First-principles data

Formula	Symmetry	System	Theory	Remark	Result
Ta4AlC3	P63/mmc	-	r2SCAN meta-GGA	-	highest phonon energy 86 meV
triclinic ScSeS	P-1	conduction-band electrons	r2SCAN + SOC	The undoped crystal's own electrons and holes change the coefficient by 10 μV/K or more up to 10¹⁸ per cm³ at 900 K, and the second set's often at heavier doping and lower temperature too. Those values hang on the gap, and on giving electrons and holes the same relaxation time. r2SCAN usually makes a gap too narrow. HSE06 gives these bands a gap of 1.94 eV	highest power factor over relaxation time (300 K) 41 ×10¹⁰ W/(m K² s); highest power factor over relaxation time (600 K) 64 ×10¹⁰ W/(m K² s); highest power factor over relaxation time (900 K) 73 ×10¹⁰ W/(m K² s)
antiperovskite Sc3InN	Pm-3m	at 600 K	r2SCAN meta-GGA	-	median free path (heat carriers) 14 nm; median speed (heat carriers) 2.6 km/s; median lifetime (heat carriers) 5.9 ps
BiAs2S4	P1	-	r2SCAN and r2SCAN+rVV10	signs depend on the cell's orientation	electrons' part of the Pockels coefficient (r22) -1.55 pm/V; electrons' part of the Pockels coefficient (r33) -4.08 pm/V; electrons' part of the Pockels coefficient (r42) -1.32 pm/V; electrons' part of the Pockels coefficient (r51) -0.82 pm/V; electrons' part of the Pockels coefficient (r11) 0.59 pm/V; electrons' part of the Pockels coefficient (r43) 1.13 pm/V
orthorhombic NbRuP	Pnma	hole carriers	HSE06 + SOC	-	Seebeck coefficient at 300 K (doping 1e+18 per cm³) -4 μV/K; Seebeck coefficient at 300 K (doping 1e+19 per cm³) -4 μV/K; Seebeck coefficient at 300 K (doping 1e+20 per cm³) -4 μV/K; Seebeck coefficient at 300 K (doping 1e+21 per cm³) -2 μV/K
C14 FeBe2	P6_3/mmc	-	r2SCAN meta-GGA	-	mean phonon frequency (Fe) 236 cm-1; mean phonon frequency (Be) 549 cm-1
tetragonal Tl6SI4	P4/mnc	-	r2SCAN+rVV10 and r2SCAN	-	mean longitudinal polar phonon 15 meV
rhombohedral SrGa2P2	R-3m	-	r2SCAN meta-GGA	-	rms displacement along one axis at 298 K (Sr) 0.090 Å; rms displacement along one axis at 298 K (Ga) 0.087 Å; rms displacement along one axis at 298 K (P) 0.081 Å